Computed values

* scission of surface-bound Rh(C2H4)(CO)2 into surface-bound Rh(CO)2 and C2H4 on Rh(111): rev-vdW-DF2 (remark: DFT didn't follow the whole path) Rh-C bond length in the transition state (breaking bond) 2.11 Å, transition-state imaginary-mode wavenumber with immobile slab atoms, sign dropped 177 1/cm, net QTAIM charge on the adsorbate in the transition state -0.37 e, ZPE difference between transition state and initial state -0.06 eV